RPBE//rev-vdW-DF2 run on conversion of adsorbed CH2C(C)CH and adsorbed oxygen into adsorbed CH2C(C)C and adsorbed OH on Ru(0001) finished: transition-state energy relative to the separately adsorbed reactants = 1.94 eV